Simulation summary

Crystal & Case & Method & Remark & C_Q(⁷¹Ga) [MHz] \\
\hline
a-InGaZnO$_{4}$ (low density, 4.75 g/cc) & Ga atom (bonded to 4 O; 3.39 Å from the defect) at an O vacancy holding one H (charge -1; as H on metal; the missing O was bonded to 1 Ga and 2 Zn; nearest metals Ga at 1.8 Å, Zn at 2.3 Å, Zn at 2.7 Å, In at 3.1 Å and Ga at 3.8 Å) & HSE06 on r2SCAN geometries & such values missed their lab check; a learned potential made the glass; metals trap two of the electrons, and in HSE06 such forms are almost never as stable as charge +1 & -25.9 \\